Calculated properties

With r2SCAN+rVV10, we obtain for MgAgAs (magnesium silver arsenide) [Pnma] a net magnetic moment of 0.00 μB per atom.

Calculations on HgReCl6 (mercury rhenium chloride) [P3112] with r2SCAN+rVV10 yield a volume of 26.1 Å³ per atom.